We ran PBEsol on HSE06 geometries on the (F_{C}–Ti_{Si}) defect complex in 4H-SiC in P6₃mc (4H polytype, charge 0, spin 1/2, on the hexagonal site of Si and the quasi-cubic site of C, about Cs symmetry, nucleus: Si with 3 C at 1.86 to 1.93 Å, 2.88 Å from the atom with the most spin, mean of 2 alike) and found that its Voronoi spin population of the atom is 0.102 electrons.